Computed values

r2SCAN+rVV10 run on α-cristobalite SiO2(101) with 4.9 single Si-OH groups per nm², reaction O-H* + O-Hf(NEtMe)3* → (O)2Hf(NEtMe)2* + HNEtMe (later ligand exchange; following O-H* + Hf(NEtMe)4 → O-Hf(NEtMe)3* + HNEtMe; the grafted Hf is bonded to one O and one OH of the surface), surface supercell of 1.63 nm² (remark: this method missed its lab check on barriers) finished: activation barrier (from an intermediate) = 0.03 eV, reverse barrier (from the adsorbed products) = 0.38 eV, overall barrier (largest rise from any state to a later one, desorption included) = 0.34 eV
r2SCAN+rVV10 run on dimerized silicon (100)-(2×1) whose dimers each carry one hydrogen atom and one NH2 group, the latter always on the same side of the row, reaction N-H* + Si2Cl6 → N-Si(SiCl3)Cl2* + HCl (first ligand exchange; SiCl3 = trichlorosilyl), simulation cell of area 1.18 nm² (remark: this method missed its lab check on barriers) finished: activation barrier (from the adsorbed state) = 0.24 eV, transition-state energy (relative to the separated reactants) = -0.42 eV, reverse barrier (from the adsorbed products) = 0.61 eV, overall barrier (largest rise from any state to a later one, desorption included) = 0.80 eV